Simulation summary

crystal & symmetry & case & theory & remark & result \\
\hline
the gas-phase dissociative electron attachment e⁻ + CF3OO → CF3O⁻ + O & - & parent molecule: trifluoromethylperoxyl radical & ωB97M-V//ωB97X-D3(BJ) & not checked against measurements & thermodynamic energy threshold E$_{thr}$ at 0 K -1.80 eV \\
HI/Cu(111) adsorption system & - & - & rev-vdW-DF2 & - & zero-point energy change on adsorption (ΔZPE) 0.02 eV; adsorbate net charge from Bader charge analysis 0.09 e; ΔWF on adsorption, 0.9 nm² per adsorbate -0.60 eV; highest harmonic vibrational frequency of the adsorbate 2074 cm⁻¹ \\
TiN(111), with a full layer of O in the places of the next N, and H on one O in three & - & C atom (in C2H8N, which has no bond to the surface; bonded to 3 H and N; one of 2 alike) of reacted HNMe2 (turned into C2H8N (with H from the slab, with no bond to the surface)), coverage 1.08 per nm² & r2SCAN on r2SCAN+rVV10 geometries & an idealized termination; other products may be lower; the hole is probably overscreened in this small cell; a charge-transfer final state, so the main line may lie higher & atoms-in-molecules (AIM) charge on C with the core vacancy present and its charge counted -0.85 e; increase in the adsorbate's Bader electron population with the core hole (an overestimate of the charge transfer) 0.67 \\
amorphous HfO2 on amorphous Al2O3 & - & Hf atom (bonded to 5 O at 2.03 to 2.31 Å; 2.1 Å from the defect's centre; 2.8 Å into the amorphous HfO2 from the interface) at an O vacancy (charge -1; spin moment 1 μB; 1.7 Å into the amorphous HfO2 from the interface) in a stack & r2SCAN ΔSCF on HSE06 geometries & atoms' shifts narrowly missed their lab check; one small model of the interface; the mean of any spin-split line; includes a wider rearrangement of the stack; the frozen core made Hf's shifts 21% too large in test molecules & Hf 4f XPS peak shift toward higher binding energy from the average position inside the amorphous HfO$_{2}$ before the defect is introduced -1.18 eV \\
δ-Pd$_{2}$Al$_{3}$ & P$\bar{3}$m1, No. 164 & - & r2SCAN + spin-orbit coupling & not checked against measurements & Sharvin conductance per unit area through the (0001) plane 0.423 ×10¹⁵ S/m²; Sharvin conductance per unit area through the (10$\bar{1}$0) plane 0.548 ×10¹⁵ S/m²; Sharvin conductance per unit area through the (11$\bar{2}$0) plane 0.541 ×10¹⁵ S/m²; Sharvin conductance per unit area through the (10$\bar{1}$1) plane 0.517 ×10¹⁵ S/m²; average Sharvin conductance per unit area over all plane orientations 0.510 ×10¹⁵ S/m² \\
low-density amorphous InGaZnO$_{4}$ (5.24 g/cm³) & - & Zn atom (bonded to 4 O; 3.41 Å from the defect) at an O vacancy (charge +2; the missing O was bonded to 1 In, 1 Ga and 1 Zn; nearest metals In at 1.8 Å, Zn at 2.1 Å, Ga at 2.5 Å, Zn at 2.8 Å and Zn at 3.1 Å) & r2SCAN meta-GGA & such values missed their lab check; a learned potential made the glass; includes a lasting rearrangement of the glass & ⁶⁷Zn quadrupolar coupling constant C_Q 41.2 MHz; asymmetry η$_{Q}$ of the quadrupole coupling tensor 0.24 \\
Cu$_{2}$O(100) with bridging OH at an areal density of 5.6/nm², standing in for copper's native oxide & - & HfCl4 adsorbed on a full inhibitor layer of butanethiol (bound by BuSH + OH* → C4H9S* + H2O; 5.6 per nm²), 1.43 nm² cell & r2SCAN+rVV10 & not checked against measurements & adsorption energy of the intact molecule, negative when bound -0.33 eV \\
MoSi$_{2}$ & I4/mmm, No. 139 & randomly distributed O interstitials, 3.2 per 100 lattice sites & DFT (PBEsol) & - & closest O···O contact 2.33 Å; smallest separation between any oxygen atom and its nearest molybdenum neighbour 2.02 Å; smallest separation between any oxygen atom and its nearest silicon neighbour 1.65 Å; closest Mo···Mo contact 3.01 Å; smallest separation between any molybdenum atom and its nearest silicon neighbour 2.41 Å; closest Si···Si contact 2.33 Å \\